Calculations on ordered Hf0.25Ti0.75Si (No. 6) (+2.4% uniaxial deformation along [001], cell otherwise fixed) with r²SCAN yield a DOS near EF (about ±0.2 eV) of 0.271 states/eV per atom.
Calculations on AuGaSSe (No. 187) with r2SCAN+D4 yield a DOS near EF (about ±0.2 eV) of 0.320 states/eV per atom.
Calculations on BaYAgCuO5 (P4mm) with SCAN (remark: doubtful) yield a DOS near EF (about ±0.2 eV) of 0.301 states/eV per atom.
Calculations on BiFe2O6Sc (No. 146) (+4.5% biaxial strain parallel to (0001), zero out-of-plane strain) with GGA-PBEsol (remark: doubtful: the run may have ended in a false, metastable or unconverged electronic or spin state) yield a DOS near EF (about ±0.2 eV) of 0.349 states/eV per atom, a spin polarization ratio near the Fermi energy of -18.66 %, a maximum atom-resolved spin moment of 3.884 Bohr magnetons, an E_strain of 49.25 meV/atom and a mean in-plane stress σ∥ (positive = tensile) of 7.255 GPa.